Calculated properties

Crystal	Symmetry	Theory	Remark	Volume [Å³ per atom]
hexagonal Co4AgNi intermetallic	P-6m2, hexagonal	HSE06	-	13.3
orthorhombic VMnCoNi intermetallic	Pmmm, orthorhombic	PBEsol	doubtful	10.8